First-principles data

* Bi12Pt4La (space group Im-3): r²SCAN+rVV10 n(Bi 6s) per atom summed over filled states 1.9, occupied Bi 6s band center relative to the Fermi level -11.09 eV, n(Bi 6p) per atom summed over filled states 3.1, occupied Bi 6p band center relative to the Fermi level -3.13 eV
* Sm-123 (Sm123): r2SCAN meta-GGA n(O 2p) per atom summed over filled states 5.1, occupied O 2p band center relative to the Fermi level -2.62 eV